Simulation summary

Compound	Space group	Functional	Remark	net magnetization [μB per atom]
Na2W2O7	Cmce	r2SCAN	-	0.00
Ba6PdTi2O11	Immm	r2SCAN+rVV10	-	0.00
Sr₃CaO₄	Pm-3m, #221	r2SCAN	-	0.00
Pt2HfO6	P-31m	r2SCAN	-	0.00
Ag₂In₂Mo₉Se₁₁	C2/c, #15	HSE06	-	0.00
Ga₄Bi₃Sb	I-42m, #121	r2SCAN+rVV10	-	0.00
CsTaTe₃	P6₃/mmc, #194	r2SCAN+rVV10	-	0.00
GaGe₂	Pmma, #51	r2SCAN	-	0.00
Rb2As3	Fddd	HSE06	-	0.00
CaAsP₂	P-1, #2	r2SCAN	-	0.00
TmAgGeTe₃	P3m1, #156	r2SCAN+rVV10	4f moments left out	0.00
PtS₂	P6₃mc, #186	r2SCAN+rVV10	-	0.00
BeF₂	P4₂/nmc, #137	r2SCAN+rVV10	-	0.00
Rb₂SnSiTe₄	P2₁/c, #14	r2SCAN+rVV10	-	0.00
CsInHf₇O₁₆	P1, #1	r2SCAN	-	0.00
TlSnO3	Pm-3m	r2SCAN+rVV10	-	0.00
Sc₂TiNbCN₃	P6₃mc, #186	PBEsol	-	0.00
YPdCu₂AuPb	Cm, #8	r2SCAN	-	0.00
Al₁₀Si₂P₇	I-4m2, #119	r2SCAN	-	0.00
GdLu₃O₆	R3, #146	r2SCAN	the magnetic order is undecided	0.70
CdGa2SiP4	I-42m	r2SCAN	-	0.00
ZnSnN₂	P-4m2, #115	HSE06	-	0.00
NaLi₂Zr₃Se₄S₂	Fddd, #70	r2SCAN	-	0.00
Al₂IrO₆	P4₂/mnm, #136	r2SCAN	-	0.00
Ba₂IrO₃	Immm, #71	r2SCAN	-	0.00
Tl₃PbZrTe₄I	P2₁/c, #14	r2SCAN+rVV10	-	0.00
MgGa₂GeN₄	Pmn2₁, #31	r2SCAN+rVV10	-	0.00
CuNi₃O₄	I4/mmm, #139	r2SCAN+U	the magnetic order is undecided	0.00
HgGa2GeAs4	I-42m	r2SCAN+rVV10	-	0.00
CsCuGeSe3	P2221	HSE06	-	0.00
RbCu₂TaTe₄	Ama2, #40	r2SCAN+rVV10	-	0.00
RaNiO₃	R-3m, #166	r2SCAN	-	0.00